Computed values

1. 3C-silicon carbide (space group F-43m), Mo interstitial (Mo_i): DD-RSH-CAM (remark: a lower state may be missing; a further charge may be stable; a charge may not be stable; this method missed its lab check) q_max (stable charge states) 4 e
2. β-silicon nitride, substitutional Ag impurity at the Si site (Ag_Si): DD-RSH-CAM q_max (stable charge states) 1 e, lowest stable defect charge state -3 e
3. ferroelectric lithium tantalate, substitutional Cl impurity at the O site (Cl_O): DD-RSH-CAM (remark: a further charge may be stable; this method missed its lab check) q_max (stable charge states) 1 e, lowest stable defect charge state 0.00 e
4. 2H-MoTe2 (space group P63/mmc), Nb on Mo's site: HSE06 (remark: this method missed its lab check) q_max (stable charge states) 0.00 e, lowest stable defect charge state -1 e
5. F on the Se sublattice in 2D Janus WSSe (2H, free-standing monolayer): dielectric-dependent range-separated hybrid r2SCAN upper end of the range of stable charges 1 e, lowest thermodynamically stable charge state -1 e
6. rhombohedral BaTiO3 (space group R3m), Cr on Ba's site: DD-RSH-CAM (remark: a further charge may be stable; this method missed its lab check) q_max (stable charge states) 3 e, lowest stable defect charge state 0.00 e
7. tetragonal SnO, Er-on-Sn substitution: HSE06 (remark: a further charge may be stable; this method missed its lab check) q_max (stable charge states) 1 e, lowest stable defect charge state 0.00 e
8. wurtzite indium nitride, Cu interstitial (Cu_i): DD-RSH-CAM (remark: a lower state may be missing; a charge may not be stable; this method missed its lab check) q_max (stable charge states) 2 e
9. c-silicon, Al interstitial (Al_i): HSE06 (remark: a further charge may be stable; a charge may not be stable; a lower state may be missing; this method missed its lab check) q_max (stable charge states) 2 e
10. wurtzite cadmium selenide, substitutional Gd impurity at the Cd site (Gd_Cd): HSE06 (remark: this method missed its lab check) q_max (stable charge states) 1 e, lowest stable defect charge state 0.00 e
11. zinc-blende indium arsenide, substitutional Sb impurity at the In site (Sb_In): r2SCAN+rVV10 with HSE06 band edges (remark: a further charge may be stable; this method missed its lab check) q_max (stable charge states) 2 e, lowest stable defect charge state 1 e
12. anatase titanium dioxide (space group I41/amd), substitutional La impurity at the Ti site (La_Ti): r2SCAN with HSE06 band edges (remark: a further charge may be stable; this method missed its lab check) q_max (stable charge states) 3 e, lowest stable defect charge state -1 e
13. YAl3N4 (space group Cm), substitutional W impurity at the Al site (W_Al), chemically ordered alloy, 2a site, 4 N neighbors, mean bond length 1.96 Å: DD-RSH-CAM q_max (stable charge states) 3 e, lowest stable defect charge state -1 e
14. monoclinic zirconia (space group P21/c), Cr interstitial (Cr_i): DD-RSH-CAM (remark: a lower state may be missing; this method missed its lab check) q_max (stable charge states) 4 e, lowest stable defect charge state -1 e
15. Al7BN8 (space group Cm), substitutional Ge impurity at the B site (Ge_B), ordered phase of the alloy: DD-RSH-CAM (remark: this method missed its lab check) q_max (stable charge states) 1 e, lowest stable defect charge state -1 e
16. free-standing ML β-ZrNCl containing one C_N point defect: dielectric-dependent range-separated hybrid r2SCAN (remark: a further charge may be stable) upper end of the range of stable charges 2 e, lowest thermodynamically stable charge state -1 e
17. trigonal Te (space group P3121), O on Te's site: DD-RSH-CAM (remark: a charge may not be stable; this method missed its lab check) q_max (stable charge states) 0.00 e, lowest stable defect charge state -2 e
18. carbon (C) (space group Fd-3m), Au interstitial (Au_i): HSE06 (remark: a lower state may be missing; a further charge may be stable; the guest may have taken a host atom's site; this method missed its lab check) q_max (stable charge states) 2 e, lowest stable defect charge state -1 e
19. substitutional Sn on the W site next to S vacancy in freestanding 2H-WS2 monolayer: HSE06 (remark: a charge is only barely stable) upper end of the range of stable charges 1 e, lowest thermodynamically stable charge state -2 e
20. zinc telluride (ZnTe) (space group F-43m), Ta interstitial (Ta_i): r2SCAN+rVV10 with HSE06 band edges (remark: a lower state may be missing) q_max (stable charge states) 2 e
21. monoclinic hafnium oxide, substitutional Gd impurity at the Hf site (Gd_Hf): r2SCAN with HSE06 band edges (remark: this method missed its lab check) q_max (stable charge states) 1 e, lowest stable defect charge state -1 e
22. zinc-blende GeSi (space group F-43m), F on Ge's site: DD-RSH-CAM q_max (stable charge states) 1 e, lowest stable defect charge state -1 e
23. α-GeTe (space group R3m), Sc on Ge's site: r2SCAN+rVV10 with HSE06 band edges (remark: a further charge may be stable; this method missed its lab check) q_max (stable charge states) 1 e, lowest stable defect charge state 0.00 e
24. boron carbide (B4C) (space group Cm), substitutional S impurity at the C site (S_C), lattice site of multiplicity 2 and Wyckoff letter a, bonded to 6 B, bond lengths averaging 1.74 Å: r2SCAN with HSE06 band edges q_max (stable charge states) 2 e, lowest stable defect charge state -2 e